We ran MACE-MPA-0 (machine-learned potential) on Ti2CrN (space group R3m) and found that its lowest optical phonon at the zone centre (negative if imaginary) is 38.09 cm⁻¹.
We ran MACE-MPA-0 (machine-learned potential) on Zn2PtSn (space group Cmc21) and found that its lowest optical phonon at the zone centre (negative if imaginary) is 31.70 cm⁻¹.
We ran DFT (PBEsol) on Ti6GeSb (space group Pm-3) and found that its lowest optical phonon at the zone centre (negative if imaginary) is 114.6 cm⁻¹.
We ran PET-MAD-S 1.6 (machine-learned potential) on Ir3RhAl4 (space group P2/m) and found that its lowest optical phonon at the zone centre (negative if imaginary) is 80.18 cm⁻¹.
We ran DFT (PBEsol) on SrSn2Se3 (space group Immm) and found that its lowest optical phonon at the zone centre (negative if imaginary) is 20.40 cm⁻¹.
When NbS2 (space group I4_1/a) is calculated with MACE-MPA-0 (machine-learned potential) (remark: doubtful: it relaxed to a cell whose proportions differ from the given one's by over 8%), the lowest optical phonon at the zone centre (negative if imaginary) is 19.19 cm⁻¹.
When MoAl2 (space group I4/mmm) is calculated with HISS, the lowest optical phonon at the zone centre (negative if imaginary) is 234.2 cm⁻¹.
We ran DFT (PBEsol) on CaLaCo4Ge4 (space group P4/mmm) and found that its lowest optical phonon at the zone centre (negative if imaginary) is 90.65 cm⁻¹.
When Tl3CdBi (space group P21/m) is calculated with DFT (PBEsol), the lowest optical phonon at the zone centre (negative if imaginary) is 21.91 cm⁻¹.
We ran HSE06 hybrid DFT on LiAl2B6 (space group P6/mmm) and found that its lowest optical phonon at the zone centre (negative if imaginary) is 267.3 cm⁻¹.
We ran DFT-LDA on LiTaIrAl (space group F-43m) and found that its lowest optical phonon at the zone centre (negative if imaginary) is 177.6 cm⁻¹.
We ran DFT (PBEsol) on VNiGa (space group P6_3/mmc) and found that its lowest optical phonon at the zone centre (negative if imaginary) is 83.99 cm⁻¹.
When Re3Si (space group Fm-3m) is calculated with HISS, the lowest optical phonon at the zone centre (negative if imaginary) is 132.9 cm⁻¹.
When Li2BaGeS3Se (space group Cm) is calculated with PET-OMat-S (machine-learned potential), the lowest optical phonon at the zone centre (negative if imaginary) is 76.82 cm⁻¹.
When C18H12N2O2 (space group C2) is calculated with r2SCAN+D3(BJ), the lowest optical phonon at the zone centre (negative if imaginary) is 52.54 cm⁻¹.
We ran PET-OMat-S (machine-learned potential) on Y3Os2Au (space group P4/mmm) and found that its lowest optical phonon at the zone centre (negative if imaginary) is 54.33 cm⁻¹.